{"compound": "B3As2N", "space_group": "P3m1", "method": "PET-OMat-S (machine-learned potential)", "volume [Å³ per atom]": 11}
{"compound": "Al2 Co1 Pt1", "space_group": "Pmc21", "method": "DFT-PBEsol", "density of states within about 0.2 eV of the Fermi level [states/eV per atom]": 0.588, "shear modulus (Hill average) [GPa]": 55.58, "Young's modulus (Hill average) [GPa]": 150.0, "Poisson's ratio (Hill average)": 0.349, "longitudinal speed of sound in a polycrystal [km/s]": 5.030, "transverse speed of sound in a polycrystal [km/s]": 2.420}